1. Si: the Si(001) surface with 1 Cl, 1 Ge and 3 H added, structure f8aa60: PBEsol energy from the start -3.58 eV